Simulation summary

## P4mm BaTiO3(001) ferroelectric capacitor with SrO-terminated SrRuO3(001) top and bottom electrodes in short circuit, 17 cation planes thick, ending in TiO2, cubic perovskite SrRuO3 strained to fit the film, abrupt single-domain model, with Hf in place of all the outermost cations at its top interface
TASK on r²SCAN+rVV10 geometries results
remark: not checked against measurements; such voltages were far off in lab checks, mostly with the wrong sign
built-in potential at zero displacement field (top minus bottom electron barrier): -0.04 V

## wurtzite Al0.67Sc0.33N(0001) capacitor with short-circuited Al(111) electrodes, 8 cation planes thick, ordered alloy with zigzag chains of the rarer cation, fcc Al strained to fit the film, abrupt single-domain model, with 1/3 N added for each outermost cation at its top interface
PBEsol on r²SCAN+rVV10 geometries results
remark: not checked against measurements; an electrode reconstructed; such voltages were far off in lab checks, mostly with the wrong sign
built-in potential at zero displacement field (top minus bottom electron barrier): -0.13 V

## wurtzite Al0.67Sc0.33N(0001) capacitor with short-circuited Mo(110) electrodes, 8 cation planes thick, ordered alloy with zigzag chains of the rarer cation, bcc Mo strained to fit the film, abrupt single-domain model, with 2/3 N added for each outermost cation at its top interface
r²SCAN+rVV10 results
remark: not checked against measurements; an electrode reconstructed; such voltages were far off in lab checks, mostly with the wrong sign
built-in potential at zero displacement field (top minus bottom electron barrier): 0.49 V

## a shorted capacitor of polar (Pca21) Hf0.5Zr0.5O2 (111) between Ru(0001) electrodes, 6 cation planes thick, ordered alloy, hcp Ru strained to fit the film, abrupt single-domain model, polarization counted from cubic fluorite, with 1/2 O added and 1/2 H added for each outermost cation at its top interface
PBEsol on r²SCAN+rVV10 geometries results
remark: not checked against measurements; such voltages were far off in lab checks, mostly with the wrong sign
built-in potential at zero displacement field (top minus bottom electron barrier): 0.35 V

## a shorted capacitor of polar (Pca21) Hf0.5Zr0.5O2 (001) between W(110) electrodes, 8 cation planes thick, ordered alloy, bcc W strained to fit the film, abrupt single-domain model, polarization counted from cubic fluorite, with Ti in place of all the outermost cations at its top interface
PBEsol on r²SCAN+rVV10 geometries results
remark: not checked against measurements; such voltages were far off in lab checks, mostly with the wrong sign
built-in potential at zero displacement field (top minus bottom electron barrier): 0.05 V

## a shorted capacitor of tetragonal (P4mm) PbTiO3 (001) between Pt(001) electrodes, 17 cation planes thick, ending in PbO, fcc Pt strained to fit the film, single domain, with Ba in place of all the outermost cations at its top interface
TASK on r²SCAN+rVV10 geometries results
remark: not checked against measurements; carriers spilled into the film in r2SCAN+rVV10, so barriers and fields reflect a pinned band edge, not the interface; an interface reacted; such voltages were far off in lab checks, mostly with the wrong sign
built-in potential at zero displacement field (top minus bottom electron barrier): -0.45 V

## t-KNbO3(001) (space group P4mm) between TiC(001) electrodes in short circuit, 16 cation planes thick, ending in NbO2 below and KO above, rock-salt TiC strained to fit the film, abrupt single-domain model
TASK on r²SCAN+rVV10 geometries results
remark: not checked against measurements; the electrode is strained by up to 8.1%; sensitive to the k-mesh; carriers spilled into the film in r2SCAN+rVV10, so barriers and fields reflect a pinned band edge, not the interface; such voltages were far off in lab checks, mostly with the wrong sign
built-in potential at zero displacement field (top minus bottom electron barrier): 0.27 V

## a shorted capacitor of polar (Pca21) Hf0.5Zr0.5O2 (001) between Mo(110) electrodes, 8 cation planes thick, ordered alloy, bcc Mo strained to fit the film, abrupt single-domain model, polarization counted from cubic fluorite, with Nb in place of all the outermost cations and 1/2 O added for each outermost cation at its top interface
r²SCAN+rVV10 results
remark: not checked against measurements; such voltages were far off in lab checks, mostly with the wrong sign
built-in potential at zero displacement field (top minus bottom electron barrier): 0.32 V